Q: What does LAK give for KTlMnSnI$_{6}$ (R3)?
A: The hole mass (harmonic mean over directions) is 0.506 m_e and the largest spin moment on one atom is 4.476 μB.